DFT results

Q: What does HISS give for the P_Hf defect in monoclinic HfO2 in #14 (μ_tot(q = +1) = 0 μB, μ_tot(q = 0) = 1 μB, q = 0 in a metastable atomic configuration) (remark: one charge is never the lowest (negative U); such values missed their lab check)?
A: The structural relaxation energy of the q = +1 state from the atomic positions of the q = 0 state is 1.43 eV, the mean number of phonons emitted (Huang–Rhys factor) on relaxing in charge state +1 from the charge 0 geometry is 45, the accepting-mode phonon energy ħΩ for charge state +1, along the +1/0 configuration coordinate is 28 meV and the accepting-mode phonon energy ħΩ for charge state 0, along the +1/0 configuration coordinate is 27 meV.

Task: estimate the HISS result for a vacancy of N next to a vacancy of Si in beta-Si3N4 in P63/m (on the N site with 3 Si neighbours at a mean 1.74 Å, net spin 0 μB at charge -1 and 1 μB at charge -2, in a metastable form at charge -2) (remark: a lower electronic state was found; one charge is never the lowest (negative U); such values missed their lab check).
Answer: structural relaxation energy of the q = -1 state from the atomic positions of the q = -2 state 2.96 eV and structural relaxation energy of the q = -2 state from the atomic positions of the q = -1 state 3.40 eV

Q: What does DFT-r2SCAN give for the Ir_Si defect in 4H-SiC (at the h site of Si, total magnetic moment 0 μ_B for q = +1 and 1 μ_B for q = 0) (remark: such values missed their lab check)?
A: The structural relaxation energy of the q = +1 state from the atomic positions of the q = 0 state is 0.27 eV, the mean number of phonons emitted (Huang–Rhys factor) on relaxing in charge state +1 from the charge 0 geometry is 3.5, the accepting-mode phonon energy ħΩ for charge state +1, along the +1/0 configuration coordinate is 68 meV, the structural relaxation energy of the q = 0 state from the atomic positions of the q = +1 state is 0.28 eV, the mean number of phonons emitted (Huang–Rhys factor) on relaxing in charge state 0 from the charge +1 geometry is 3.5 and the accepting-mode phonon energy ħΩ for charge state 0, along the +1/0 configuration coordinate is 69 meV.

Task: estimate the DFT-HSE06 result for interstitial W in wurtzite GaN in P63mc (net spin 2 μB at charge +2 and 1 μB at charge +1, in a metastable form at charge +2) (remark: such values missed their lab check).
Answer: structural relaxation energy of the q = +2 state from the atomic positions of the q = +1 state 1.21 eV, mean number of phonons emitted (Huang–Rhys factor) on relaxing in charge state +2 from the charge +1 geometry 51, accepting-mode phonon energy ħΩ for charge state +2, along the +2/+1 configuration coordinate 22 meV, structural relaxation energy of the q = +1 state from the atomic positions of the q = +2 state 0.75 eV, mean number of phonons emitted (Huang–Rhys factor) on relaxing in charge state +1 from the charge +2 geometry 34 and accepting-mode phonon energy ħΩ for charge state +1, along the +2/+1 configuration coordinate 19 meV